Calculated properties

N(CH3)4⁺-assisted Ge–Si cleavage by aqueous OH⁻ in the GeH2(SiH3)-SiH3 model of SiGe, with 3 extra waters treated explicitly, 1 mol L⁻¹ preassembled etchant, direct pathway involving no adduct by ωB97M-V/C-PCM//B3LYP-D4 (remark: this method missed its lab check; ωB97M-V's barriers for Ge and SiGe are far above those from measured etch rates) => activation free energy at 25 °C (largest rise from the reactants or any earlier minimum) 107.3 kJ/mol, per-bond log10 TST rate (rate in s⁻¹) for 1 M preassociated etchant at T = 25 °C -6.0